Calculated properties

According to r2SCAN+rVV10, Pb₂NaF₅ (I4/mmm) has an enthalpy of formation of -2.59 eV per atom.